- Hg3(SO4)2(OH)2·H2O in C2/c: r2SCAN+rVV10 first-neighbor distance r(H–O) 0.98 angstrom, first-neighbor distance r(S–O) 1.47 angstrom, first-neighbor distance r(Hg–O) 2.08 angstrom
- Li2AuSb in #216: r2SCAN meta-GGA first-neighbor distance r(Li–Au) 2.84 angstrom, NN Li–Li separation 2.84 angstrom, first-neighbor distance r(Li–Sb) 2.84 angstrom
- Ag2HgICl3 in #8: r2SCAN+rVV10 first-neighbor distance r(Hg–Cl) 2.44 angstrom, first-neighbor distance r(Ag–Cl) 2.58 angstrom, first-neighbor distance r(Hg–I) 2.69 angstrom
- Rh2PtSb in #123: r2SCAN meta-GGA first-neighbor distance r(Rh–Pt) 2.79 angstrom, first-neighbor distance r(Rh–Sb) 2.79 angstrom
- NaSrScCl6 in #163: r2SCAN+rVV10 first-neighbor distance r(Sc–Cl) 2.49 angstrom, first-neighbor distance r(Na–Cl) 2.83 angstrom, first-neighbor distance r(Sr–Cl) 2.88 angstrom
- CsNa2Cu2Cl6 in #2: r2SCAN+rVV10 first-neighbor distance r(Cu–Cl) 2.20 angstrom, first-neighbor distance r(Na–Cl) 2.74 angstrom, first-neighbor distance r(Cs–Cl) 3.39 angstrom
- Y3Ru2Ge7 in #65: r2SCAN meta-GGA first-neighbor distance r(Ru–Ge) 2.39 angstrom, first-neighbor distance r(Y–Ge) 3.02 angstrom
- CsPb2F7 in #65: r2SCAN meta-GGA first-neighbor distance r(Pb–F) 2.24 angstrom, first-neighbor distance r(Cs–F) 3.14 angstrom
- Ca4SbS2 in #63: r2SCAN+rVV10 first-neighbor distance r(Ca–S) 2.74 angstrom, first-neighbor distance r(Ca–Sb) 3.11 angstrom
- Cu3I4 in #215: r2SCAN+rVV10 first-neighbor distance r(Cu–I) 2.57 angstrom
- Mg3TiPt4 in #123: r2SCAN meta-GGA first-neighbor distance r(Mg–Pt) 2.72 angstrom, first-neighbor distance r(Ti–Pt) 2.72 angstrom
- MnPd5Cu2 in #139: r2SCAN meta-GGA first-neighbor distance r(Mn–Pd) 2.68 angstrom, first-neighbor distance r(Pd–Cu) 2.68 angstrom, NN Pd–Pd separation 2.68 angstrom
- RaUBr6 in Cc: r2SCAN+rVV10 first-neighbor distance r(U–Br) 2.74 angstrom, first-neighbor distance r(Ra–Br) 3.29 angstrom
- Ca2Au7Sn2 in #12: r2SCAN meta-GGA NN Au–Au separation 2.77 angstrom, first-neighbor distance r(Au–Sn) 2.77 angstrom, first-neighbor distance r(Ca–Au) 3.08 angstrom
- Ba6RhAu2S in #146: r2SCAN meta-GGA first-neighbor distance r(Ba–Rh) 3.05 angstrom, first-neighbor distance r(Ba–S) 3.17 angstrom, first-neighbor distance r(Ba–Au) 3.25 angstrom
- TlVSbI6 in #149: r2SCAN+U+rVV10 first-neighbor distance r(V–I) 2.87 angstrom, first-neighbor distance r(Sb–I) 3.02 angstrom, first-neighbor distance r(Tl–I) 3.41 angstrom
- SrMg5Ge3 in #63: r2SCAN meta-GGA first-neighbor distance r(Mg–Ge) 2.67 angstrom, NN Mg–Mg separation 2.85 angstrom, first-neighbor distance r(Sr–Ge) 3.34 angstrom
- BaSr2WN4 in #61: r2SCAN meta-GGA first-neighbor distance r(W–N) 1.87 angstrom, first-neighbor distance r(Sr–N) 2.53 angstrom, first-neighbor distance r(Ba–N) 2.73 angstrom
- CaZnO2 in #33: r2SCAN meta-GGA first-neighbor distance r(Zn–O) 1.94 angstrom, first-neighbor distance r(Ca–O) 2.20 angstrom
- PuI3Br in #74: r2SCAN+rVV10 first-neighbor distance r(Pu–Br) 2.85 angstrom, first-neighbor distance r(Pu–I) 2.90 angstrom
- CsKZn2Cl6 in #15: r2SCAN+rVV10 first-neighbor distance r(Zn–Cl) 2.21 angstrom, first-neighbor distance r(K–Cl) 3.02 angstrom, first-neighbor distance r(Cs–Cl) 3.49 angstrom
- TlPrIn2I6 in #146: r2SCAN+rVV10 first-neighbor distance r(Pr–I) 3.12 angstrom, first-neighbor distance r(Tl–I) 3.40 angstrom, first-neighbor distance r(In–I) 3.42 angstrom
- ScMo4 in I4/m: r2SCAN meta-GGA NN Mo–Mo separation 2.72 angstrom, first-neighbor distance r(Sc–Mo) 2.85 angstrom
- RbNa2PO4 in #121: r2SCAN meta-GGA first-neighbor distance r(P–O) 1.55 angstrom, first-neighbor distance r(Na–O) 2.32 angstrom, first-neighbor distance r(Rb–O) 2.86 angstrom
- YBi2ScO6 in #146: r2SCAN meta-GGA first-neighbor distance r(Sc–O) 2.08 angstrom, first-neighbor distance r(Y–O) 2.19 angstrom, first-neighbor distance r(Bi–O) 2.23 angstrom
- Sr3HfTi2O9 in #164: r2SCAN meta-GGA first-neighbor distance r(Ti–O) 1.94 angstrom, first-neighbor distance r(Hf–O) 2.05 angstrom, first-neighbor distance r(Sr–O) 2.76 angstrom
- NiNb4Se8 in #194: r2SCAN meta-GGA first-neighbor distance r(Ni–Se) 2.53 angstrom, first-neighbor distance r(Nb–Se) 2.57 angstrom
- SrRh6Ge4 in P-6m2: r2SCAN meta-GGA first-neighbor distance r(Rh–Ge) 2.49 angstrom, first-neighbor distance r(Sr–Ge) 3.15 angstrom
- SrCoAgGe in #129: r2SCAN meta-GGA first-neighbor distance r(Co–Ge) 2.34 angstrom, NN Ag–Ag separation 2.82 angstrom, first-neighbor distance r(Sr–Ge) 3.21 angstrom
- CsCu2TcCl8 in C2/m: r2SCAN+U+rVV10 first-neighbor distance r(Cu–Cl) 2.15 angstrom, first-neighbor distance r(Tc–Cl) 2.36 angstrom, first-neighbor distance r(Cs–Cl) 3.50 angstrom
- SrPdP in #187: r2SCAN meta-GGA first-neighbor distance r(Pd–P) 2.39 angstrom, first-neighbor distance r(Sr–P) 3.27 angstrom
- KLiTl2Cl8 in #82: r2SCAN+rVV10 first-neighbor distance r(Tl–Cl) 2.45 angstrom, first-neighbor distance r(Li–Cl) 2.76 angstrom, first-neighbor distance r(K–Cl) 3.00 angstrom